We ran PET-OMAD-S (machine-learned potential) on monoclinic Sn2Zr3Se8 in C2/m and found that its E_form is -1.00 eV per atom. We ran vdW-DF3-opt2 on monoclinic SrPb2Te2Se in C2/m (remark: doubtful: it includes the strain energy of another functional's geometry) and found that its E_form is -0.92 eV per atom. When hexagonal Hf2NbB6 in P6/mmm is calculated with PET-MAD-S 1.6 (machine-learned potential), the E_form is -1.01 eV per atom. When tetragonal Co5PdCu2O2 in I4/mmm is calculated with GGA-PBEsol, the E_form is -0.02 eV per atom. When trigonal Sr3HfFeRuO9 in P3m1 is calculated with GGA-PBEsol, the E_form is -2.43 eV per atom. We ran WC on HfZr2SnO8 in P-42m (remark: doubtful: it includes the strain energy of another functional's geometry) and found that its E_form is -3.04 eV per atom. We ran MACE-MPA-0 (machine-learned potential) on hexagonal Y3InO in P63/mmc and found that its E_form is -1.47 eV per atom. We ran rev-vdW-DF2 on Pd2SiGeSe6 in Cm and found that its E_form is -0.31 eV per atom. We ran HSE06 on rhombohedral ordered Rb0.5Na0.5HgBr3 in R-3 (remark: doubtful: it includes the strain energy of another functional's geometry) and found that its E_form is -1.10 eV per atom. We ran GGA-PBEsol on triclinic ordered Ba0.5Sr0.25Ca0.25Se0.75S0.25 in P1 and found that its E_form is -2.06 eV per atom. When orthorhombic Nb5Co4Ru2Pt in Imm2 is calculated with HSE06 (remark: doubtful: it includes the strain energy of another functional's geometry), the E_form is -0.01 eV per atom. When rhombohedral In3Te in R-3m is calculated with GGA-PBEsol, the E_form is -0.10 eV per atom. When orthorhombic Cu2GeSe2Te in Imm2 is calculated with MACE-MPA-0 (machine-learned potential), the E_form is -0.21 eV per atom. We ran SCAN+rVV10 on orthorhombic ordered Mg0.25Cd0.5Zn0.25Te0.5S0.5 in Cmm2 and found that its E_form is -0.76 eV per atom. When hexagonal titanium(IV) selenide in P63/mmc is calculated with TM (remark: doubtful: it includes the strain energy of another functional's geometry), the E_form is -1.12 eV per atom. We ran r2SCAN+SOC on hexagonal ScAgGe in P-6m2 (remark: doubtful: it includes the strain energy of another functional's geometry) and found that its E_form is -0.50 eV per atom. When Mn2Ru5RhGa4 in Cm is calculated with GGA-PBEsol (remark: not the ground state), the E_form is -0.30 eV per atom. We ran LDA on Cu2SiSeTe2 in Cmc21 (remark: doubtful: it includes the strain energy of another functional's geometry) and found that its E_form is -0.09 eV per atom. When an ultrathin sheet of monoclinic arsenious oxide in P21 (1 ML) is calculated with LDA (remark: doubtful: it includes the strain energy of another functional's geometry), the E_form is -1.39 eV per atom. When hexagonal Mg6PtGa2 in P-62m is calculated with r²SCAN, the E_form is -0.36 eV per atom. We ran HSE06 on orthorhombic MnFe3Pt4Ni8 in Pmm2 (remark: doubtful: it includes the strain energy of another functional's geometry) and found that its E_form is -0.38 eV per atom. When monoclinic Hf4Ta2NbC7 in C2/m is calculated with GGA-PBEsol, the E_form is -0.91 eV per atom. We ran r2SCAN+D3(BJ) on GeSSe in Pmm2 and found that its E_form is -0.34 eV per atom. When V5Sn in Cmmm is calculated with MACE-MPA-0 (machine-learned potential), the E_form is -0.01 eV per atom. We ran OFR2 on ZrTa5NiGe2 in Amm2 (remark: doubtful: it includes the strain energy of another functional's geometry) and found that its E_form is -0.31 eV per atom. We ran GGA-PBEsol on monoclinic ordered InTa0.75Nb0.25O4 in C2 and found that its E_form is -2.38 eV per atom. We ran SCAN+rVV10 on cubic Ra2Sn in Fm-3m and found that its E_form is -0.56 eV per atom. When monoclinic Lu2Sc4Zn5Si in C2/m is calculated with r²SCAN, the E_form is -0.45 eV per atom. We ran GGA-PBEsol on triclinic Zn4Sn4PNAs6 in P1 and found that its E_form is -0.09 eV per atom. When tetragonal RhCu5 in P4/mmm is calculated with GGA-PBEsol, the E_form is 0.05 eV per atom. When tetragonal Mn5ZnGa2 in I4/mmm is calculated with GGA-PBEsol (remark: doubtful), the E_form is -0.04 eV per atom. Experiment gives CuH (P63mc) a formation enthalpy of 5.1 kcal/mol, or 0.111 eV/atom (298 K). When CuH in P63mc is calculated with PET-OMAD-S (machine-learned potential), the E_form is 0.08 eV per atom.